Simulation summary

At the PET-OMat-S+D3(BJ) (machine-learned potential) level, a 2D form of Al1 B3 P4 (remark: doubtful: the cell and its end members may not have kept one structure) shows an alloy formation energy referenced to the corresponding BP and AlP sheets of 210.6 meV atom⁻¹.
According to PBEsol, Cl8 K5 Mn1 Na1 (space group Immm) has a net magnetic moment μ of 0.33 μB per atom.